- diamond (carbon), O at an interstitial site, most stable configuration on the diffusion path: HSE06 hybrid DFT (remark: the same calculation in r2SCAN missed its lab check) lowest eigenvalue of the elastic dipole tensor in charge state 0 (positive for lattice expansion) 7.1 eV, second-largest principal component of the elastic dipole tensor for charge state 0 (positive if the defect expands the lattice) 10.3 eV, largest principal value of the elastic dipole tensor in charge state 0 (positive for lattice expansion) 67.3 eV
- 4H-silicon carbide (space group P6_3mc, no. 186), Be incorporated on the Si sublattice, lowest-energy configuration for each charge state: r2SCAN meta-GGA (remark: the spin is unsure; not checked against measurements) lowest eigenvalue of the elastic dipole tensor in charge state 0 (positive for lattice expansion) -3.6 eV, second-largest principal component of the elastic dipole tensor for charge state 0 (positive if the defect expands the lattice) -3.6 eV, largest principal value of the elastic dipole tensor in charge state 0 (positive for lattice expansion) 3.5 eV
- orthorhombic nickel monosilicide (space group Pnma, no. 62), Ge incorporated on the Si sublattice paired with a Si monovacancy, most stable configuration on the diffusion path: DFT (PBEsol) (remark: a rival form or path lies close; not checked against measurements) lowest principal elastic dipole moment (positive sign: defect expands the lattice) -6.2 eV, median of the three elastic dipole tensor eigenvalues (positive when the crystal tends to expand) -4.4 eV, elastic dipole tensor, max. principal value (> 0 for expansion) 1.0 eV
- wurtzite ZnO (space group P63mc), Li on Zn's site next to a vacancy of O, in its lowest form at each charge: HSE06 hybrid DFT (remark: not checked against measurements) lowest principal elastic dipole moment at charge +1 and EF = Ev (positive sign: defect expands the lattice) 5.7 eV, intermediate principal value of the force dipole tensor (elastic dipole, positive for dilation of the crystal) in the +1 charge state, EF at the valence band top 7.8 eV, largest elastic dipole eigenvalue at charge +1, Fermi energy at the valence-band maximum (positive if the lattice expands) 8.7 eV
- InGaZnO4 (space group P2/m), Al on Zn's site next to a vacancy of In, with its cations ordered, in its lowest form at each charge: HSEsol (remark: not checked against measurements) lowest principal elastic dipole moment at charge -2 and EF = Ev (positive sign: defect expands the lattice) -7.0 eV, intermediate principal value of the force dipole tensor (elastic dipole, positive for dilation of the crystal) in the -2 charge state, EF at the valence band top -4.2 eV, largest elastic dipole eigenvalue at charge -2, Fermi energy at the valence-band maximum (positive if the lattice expands) -3.6 eV
- CuAu-type In0.5Ga0.5As, Si incorporated on the In sublattice paired with H at an interstitial site, ordered alloy, ground-state structure in each charge state: r2SCAN meta-GGA (remark: the pair may not be bound; not checked against measurements) lowest principal elastic dipole moment at charge +2 and EF = Ev (positive sign: defect expands the lattice) -3.7 eV, intermediate principal value of the force dipole tensor (elastic dipole, positive for dilation of the crystal) in the +2 charge state, EF at the valence band top 1.8 eV, largest elastic dipole eigenvalue at charge +2, Fermi energy at the valence-band maximum (positive if the lattice expands) 5.9 eV
- monoclinic gallium oxide, C incorporated on the O sublattice paired with F incorporated on the O sublattice, lowest-energy configuration for each charge state: DD-r²SCAN (remark: not checked against measurements) lowest principal elastic dipole moment at charge +1 and EF = Ev (positive sign: defect expands the lattice) -2.6 eV, intermediate principal value of the force dipole tensor (elastic dipole, positive for dilation of the crystal) in the +1 charge state, EF at the valence band top 12.7 eV, largest elastic dipole eigenvalue at charge +1, Fermi energy at the valence-band maximum (positive if the lattice expands) 13.9 eV
- α-MoSi2 (space group I4/mmm), Ir on Mo's site: RPBE (remark: not checked against measurements) lowest principal elastic dipole moment (positive sign: defect expands the lattice) -3.9 eV, median of the three elastic dipole tensor eigenvalues (positive when the crystal tends to expand) 1.3 eV, elastic dipole tensor, max. principal value (> 0 for expansion) 1.3 eV